## Cd6S2Se3Te in Cm, +0.8% biaxial strain in the (001) plane
LDA results
theoretical lowest direct band-gap energy E_dir: 0.225 eV

## C5H8NO3PSe in P21/c
DD-RSH-CAM results
theoretical lowest direct band-gap energy E_dir: 5.201 eV

## CdCu2HfSe4 in #121, uniaxial strain ∥ [001]: +1%
DD-RSH-CAM results
theoretical lowest direct band-gap energy E_dir: 2.460 eV

## ordered In0.5Al1.5S0.5Te2.5 in #8, in the InSb3STe5 lattice
HSE06 results
theoretical lowest direct band-gap energy E_dir: 1.634 eV

## Cu4CdSi2S7 in C2
HSE06 results
theoretical lowest direct band-gap energy E_dir: 2.455 eV

## AgKRbSb in #187
B1WC results
theoretical lowest direct band-gap energy E_dir: 0.411 eV

## Ba3C3N3Rh in #176, at 8 GPa
HSE06 results
theoretical lowest direct band-gap energy E_dir: 1.847 eV

## AgIn2AsSe2 in I-4m2
HSE06 results
theoretical lowest direct band-gap energy E_dir: 0.570 eV
hole eff. mass (directional harmonic avg.): 0.161 m_0

## columbite-type CaNb2O6
B3PW91 results
theoretical lowest direct band-gap energy E_dir: 5.679 eV

## C2H6Zn in #14
LDA results
theoretical lowest direct band-gap energy E_dir: 4.384 eV

## ordered Ti0.25Zr0.75SSe in #156
rev-vdW-DF2 results
remark: doubtful: the gap is so narrow that the bands may be crossed or inverted
theoretical lowest direct band-gap energy E_dir: 0.205 eV

## C6H18AlCl3N2 in Pnma, -1% uniaxial strain along [100]
optB88-vdW results
theoretical lowest direct band-gap energy E_dir: 6.380 eV